Computed values

1. C10H14O4Pt [P-1]: r2SCAN+rVV10 (remark: doubtful) hole mass (harmonic mean over directions) 2.174 m_e
2. BaK2MnO8V2 [P-3m1, no. 164]: AM05+U (remark: doubtful) hole mass (harmonic mean over directions) 4.415 m_e